Computed values

Crystal, Symmetry, Theory, Fermi-level density of states g(EF) in the presence of SOC [per eV per atom]
Pu2MnKSe4, Cmcm, r2SCAN+rVV10, 0.63
SnInRhRu, Pmmm, r2SCAN, 0.40
Pa2F9, I-43m, r2SCAN, 0.77
Au3IrSc4, P4/mmm, r2SCAN, 0.66